DFT results

In experiments on Co2B (I4/mcm) at ambient pressure, the band gap is 0 eV (a metal, no gap). HSE12s predicts that tetragonal dicobalt boride [I4/mcm, #140] (pressurized to 2.5 GPa) (remark: doubtful: the cell isn't fully relaxed) has a theoretical bandgap energy of 0.00 eV.
LDA+SOC predicts that LiMgPdPb [F-43m] has a theoretical bandgap energy of 0.00 eV.
r2SCAN predicts that tetragonal BCTa₄ [P4/mbm, #127] has a theoretical bandgap energy of 0.00 eV.
WC predicts that cubic indium(I) chloride [Fm3̄m, #225] has a theoretical bandgap energy of 1.03 eV.
r2SCAN+rVV10 gives tetragonal Co₄PtTi₅ [P4/mmm, #123] a theoretical bandgap energy of 0.00 eV.
HSE06 gives tetragonal In₃PSb₂ [P4/mmm, #123] a theoretical bandgap energy of 0.00 eV.
DD-PBE0 predicts that C7H3ClN2O2 [P-1] (at 1.5 GPa) has a theoretical bandgap energy of 4.96 eV.
r2SCAN0 gives rhombohedral F₆NiPd [R3̄, #148] (moments alternating up-down-up-down) a theoretical bandgap energy of 3.78 eV.
revPBE0 predicts that trigonal In₆S₃Se₂Te [P3m1, #156] (-2% [112̄0] uniaxial strain) (remark: doubtful) has a theoretical bandgap energy of 1.26 eV.
WC gives trigonal Cd₂S₂SeZn [P3m1, #156] a theoretical bandgap energy of 0.54 eV.
HSE06 gives Pt4AuNi5 [P4/mmm] (no spin) a theoretical bandgap energy of 0.00 eV.
HSE06 predicts that rhombohedral Mg₄Te₅Zn [R3m, #160] has a theoretical bandgap energy of 2.58 eV.
HSE06 gives Ba3GeSe4 [P4/mmm] (on the lattice of Ba3GeS4) a theoretical bandgap energy of 1.66 eV.
HSE12 predicts that tetragonal NbSe₅V [P4/nmm, #129] has a theoretical bandgap energy of 0.00 eV.
r2SCAN predicts that trigonal Al₃As₃B₅N₅ [P3m1, #156] has a theoretical bandgap energy of 0.00 eV.
HSE06 predicts that trigonal HgMn₅Se₃Te₃ [P3m1, #156] (remark: doubtful) has a theoretical bandgap energy of 0.67 eV.